DFT results

- Ni4Zn (I4/m, tetragonal): r²SCAN E_form -0.1 eV/atom